Y3In2Al2GaN8 (Cm) by PBEsol (remark: doubtful: the cell and its end members may not have kept one structure) -> energy of mixing from Y3In2Al3N8 and Y3In2Ga3N8 in the Cm structure 3.423 meV/atom